Calculations on the (111) surface of BaAc3 (Pm-3m) with GGA-PBE yield a work function of 2.79 eV.

With GGA-PBE, we obtain for ThMn2Si2 (I4/mmm) a magnetic moment per atom of 0.00 Bohr magnetons per atom.

With band alignment in G0W0 (on r2SCAN's bands), we obtain for a LaO6PdSb(2-1-12) slab (P312) an ionization energy (G0W0) of 7.88 eV and an EA (G0W0, most stable surface) of 4.13 eV.

Calculations on TON-type SiGeO4 with 12 CF2 bridges with our DFT code (rVV10) yield a bulk modulus B of 31.5 GPa, a static dielectric constant εs of 4.53 and a mass density (ρ) of 2.75 g/cm^3.

With VASP (PBEsol with hybrid band edges), we obtain for as-grown Si:Ga (Ga concentration 10^16.7 cm⁻³, growth at 1100 °C) (remark: in holes, at the solubility limit) a log10 of the doping limit per cubic centimeter of 19.88.

With r2SCAN meta-GGA, we obtain for KNa2Sb (Fm-3m) a ρ_calc of 2.99 g/cm^3, a ΔE vs. competing phases of -6 meV/atom and a cohesion energy of 1.98 eV atom⁻¹.

With r2SCAN meta-GGA, we obtain for Ruddlesden–Popper Br4Cs2Pb a formation energy from the elements of -1.64 eV atom⁻¹.

With our DFT code (r2SCAN), we obtain for HfN on 2.2 nm HfO2 and 0.7 nm SiO2, oxygen plane with 1 C and 2 N a threshold voltage of -0.186 V, a log10 of the gate leakage current density of -3.43 A/cm² and an effective workfunction of 4.02 eV.

Calculations on glaserite-type K3Na(SeO4)2 (P-3m1) with r2SCAN meta-GGA yield a ρ_calc of 3.20 g/cm^3, a ΔE vs. competing phases of -6 meV/atom and a cohesion energy of 3.78 eV atom⁻¹.

Calculations on interstitial H in ReTeSe (F-43m) with the study of a defect (r2SCAN+rVV10, against HSE06's band edges) yield a formation energy of the defect with the Fermi level at mid-gap, under growth conditions that favour it of 1.59 eV.

Calculations on TlSbF8 (Cmmm) with r2SCAN meta-GGA yield a CBM effective mass of 0.78 m_0.

Calculations on AuGeLi2 (F-43m) with GGA-PBE yield a magnetic moment per atom of 0.00 Bohr magnetons per atom.